{"compound": "Ba2KPt8 (10-13)", "space_group": "No. 156", "method": "r²SCAN", "surface energy γ [J m-2]": 1.06}